Calculated properties

tetragonal LiRuSn4 (I4/mcm), neutral lithium antisite on the tin site (Li_Sn), 24-atom cell
functional: DFT (PBE)
average nearest-neighbor outward relaxation at the defect site: -0.016 angstrom
maximum host-atom displacement: 0.217 angstrom

tetragonal ordered Hf0.75Zr0.25N (P4/mmm), neutral nitrogen monovacancy (V_N) (next to 2 Hf and 4 Zr), 32-atom cell
functional: r2SCAN meta-GGA
average nearest-neighbor outward relaxation at the defect site: 0.000 angstrom
maximum host-atom displacement: 0.056 angstrom